compound, symmetry, system, method, result
Hf3AgGa2, P4/mmm, -, PET-OMat-S (machine-learned potential), lowest ω_opt(Γ) (< 0 if imaginary) 60.16 1/cm
B4 Co2 La1 Ru2 Y1, C222, +1.5% uniaxial strain along [100], BEEF-vdW, calculated Eg 0.00 eV
Cu2AuZn3, P4/mmm, on the lattice of Pt2AuZn3, LDA, calculated Eg 0.00 eV
Nb2 Re1 S8 Zr1, P3m1, +1.6% biaxial strain in the (0001) plane, vdW-DF, density of states N(E) averaged over approximately EF ± 0.4 eV 0.609 states/eV per atom